Simulation summary

- calcium palladium silicide CaPdSi [P2_1/c, no. 14], (100)-oriented surface, outermost layer CaSi, subsurface Pd: r2SCAN displacement of surface silicon atoms away from the middle of the slab -0.21 angstrom, displacement of surface calcium atoms away from the middle of the slab 0.10 angstrom
- La3CuO2S3 [Pnma, no. 62], (100)-oriented surface, outermost layer S, subsurface LaO: r2SCAN displacement of surface sulfur atoms away from the middle of the slab -0.13 angstrom
- EuSi2 [I41/amd], (001) surface, ending in half a plane of Si over half a plane of Si and Eu: r2SCAN displacement of surface silicon atoms away from the middle of the slab 0.19 angstrom
- RbGdTe4 [P4/nbm], (101) surface, ending in Te over Te: r2SCAN+rVV10 displacement of surface tellurium atoms away from the middle of the slab -0.08 angstrom
- zirconium titanium arsenide ZrTiAs [I4/mmm, no. 139], (103)-oriented surface, outermost layer half a layer of Ti, subsurface As: r2SCAN displacement of surface titanium atoms away from the middle of the slab -0.16 angstrom
- ordered Ga0.25Al1.75O3 [R-3, no. 148], (01-12)-oriented surface, outermost layer half a layer of O, subsurface 4 O and 4 Al: r2SCAN displacement of surface oxygen atoms away from the middle of the slab 0.00 angstrom
- titanium vanadium nitride TiV2N [P4/nmm, no. 129], (101)-oriented surface, outermost layer TiV, subsurface N: r2SCAN displacement of surface vanadium atoms away from the middle of the slab -0.09 angstrom, displacement of surface titanium atoms away from the middle of the slab -0.22 angstrom
- LaCu [Pnma], (101) surface, ending in La over La and Cu: r2SCAN displacement of surface lanthanum atoms away from the middle of the slab -0.27 angstrom
- orthorhombic-I HfO2 [Pbca, no. 61], (010)-oriented surface, outermost layer O, subsurface Hf, O and O: r2SCAN displacement of surface oxygen atoms away from the middle of the slab -0.01 angstrom
- C18H16CdN14O2 [P-1, no. 2], (01-1)-oriented surface, outermost layer H2N, subsurface HN: r2SCAN+rVV10 displacement of surface nitrogen atoms away from the middle of the slab -0.06 angstrom
- barium zinc antimonide BaZn2Sb2 [Pnma, no. 62], (001)-oriented surface, outermost layer Sb, subsurface Zn: r2SCAN+rVV10 displacement of surface antimony atoms away from the middle of the slab 0.12 angstrom
- AgSiTeO6 [C2/c], (001) surface, ending in half a plane of Ag over 3 O: r2SCAN displacement of surface silver atoms away from the middle of the slab -0.28 angstrom
- zinc titanium oxide Zn2TiO4 [Imma, no. 74], (101)-oriented surface, outermost layer half a layer of Zn, subsurface Zn and 4 O: r2SCAN displacement of surface zinc atoms away from the middle of the slab -0.21 angstrom
- CuHPO4 [R-3, no. 148], (10-11)-oriented surface, outermost layer Cu, subsurface HO4: r2SCAN displacement of surface copper atoms away from the middle of the slab -0.55 angstrom
- ScAg2Al [Fm-3m], (100) surface, ending in half a plane of Ag over ScAl: r2SCAN displacement of surface silver atoms away from the middle of the slab -0.15 angstrom
- LaSF [P4/nmm, no. 129], (100)-oriented surface, outermost layer LaSF, subsurface LaSF: r2SCAN displacement of surface lanthanum atoms away from the middle of the slab -0.07 angstrom, displacement of surface sulfur atoms away from the middle of the slab -0.04 angstrom, displacement of surface fluorine atoms away from the middle of the slab 0.95 angstrom
- ordered Hg0.5Cd0.5S [Pna2_1, no. 33], (100)-oriented surface, outermost layer HgCdS2, subsurface HgCdS2: r2SCAN+rVV10 displacement of surface sulfur atoms away from the middle of the slab 0.20 angstrom, displacement of surface mercury atoms away from the middle of the slab -0.60 angstrom, displacement of surface cadmium atoms away from the middle of the slab -0.61 angstrom
- BaVO3Cl [Pnma, no. 62], (100)-oriented surface, outermost layer Ba, subsurface O: r2SCAN displacement of surface barium atoms away from the middle of the slab -0.34 angstrom
- Nd3Si2S8Br [C2/c, no. 15], (001)-oriented surface, outermost layer Si, subsurface S: r2SCAN displacement of surface silicon atoms away from the middle of the slab -0.33 angstrom
- ferroelectric SrBi2Nb2O9, (110)-oriented surface, outermost layer O, subsurface O, Bi and NbO: r2SCAN displacement of surface oxygen atoms away from the middle of the slab -0.35 angstrom
- intermetallic La2Rh3Sn5 [Ibam, no. 72], (010)-oriented surface, outermost layer Sn, subsurface LaRh: r2SCAN displacement of surface tin atoms away from the middle of the slab -0.33 angstrom
- Heusler ScPd2Al [Fm-3m, no. 225], (111)-oriented surface, outermost layer half a layer of Al, subsurface Pd: r2SCAN displacement of surface aluminum atoms away from the middle of the slab -0.29 angstrom
- L12 ZrIr3 [Pm-3m, no. 221], (100)-oriented surface, outermost layer half a layer of Ir, subsurface ZrIr: r2SCAN displacement of surface iridium atoms away from the middle of the slab -0.25 angstrom
- In2SnBi2 [C2/m], (113) surface, ending in SnBi over In: r2SCAN+rVV10 displacement of surface tin atoms away from the middle of the slab -0.26 angstrom, displacement of surface bismuth atoms away from the middle of the slab -0.28 angstrom
- monophosphate tungsten bronze W4O10(PO4), (001)-oriented surface, outermost layer O, subsurface WO, O, O and W: r2SCAN displacement of surface oxygen atoms away from the middle of the slab 0.51 angstrom
- rubidium terbium sulfide RbTbS2 [R-3m, no. 166], (0001)-oriented surface, outermost layer half a layer of Rb, subsurface S: r2SCAN+rVV10 displacement of surface rubidium atoms away from the middle of the slab -0.32 angstrom
- PdAs2O6 [P-31m, no. 162], (0001)-oriented surface, outermost layer half a layer of Pd, subsurface 3 O: r2SCAN displacement of surface palladium atoms away from the middle of the slab -0.42 angstrom
- intermetallic SrIr [Cmcm, no. 63], (110)-oriented surface, outermost layer Sr, subsurface Ir: r2SCAN displacement of surface strontium atoms away from the middle of the slab -0.11 angstrom
- zirconium tungsten silicide Zr2WSi2 [P4/mbm, no. 127], (100)-oriented surface, outermost layer Zr, subsurface Si: r2SCAN displacement of surface zirconium atoms away from the middle of the slab -0.13 angstrom
- β-Ni2P2O7, (010)-oriented surface, outermost layer Ni, subsurface 2 O: r2SCAN+U displacement of surface nickel atoms away from the middle of the slab -0.26 angstrom
- Ta3SiC2 [P6_3/mmc, no. 194], (10-10)-oriented surface, outermost layer 0.5 Si (out of TaSi), subsurface Ta (out of TaC), C (out of TaC), TaSi0.5 (out of TaSi) and TaC: r2SCAN displacement of surface silicon atoms away from the middle of the slab 0.00 angstrom
- Ba3AlO4F [Pnma, no. 62], (011)-oriented surface, outermost layer F, subsurface Ba: r2SCAN displacement of surface fluorine atoms away from the middle of the slab -0.18 angstrom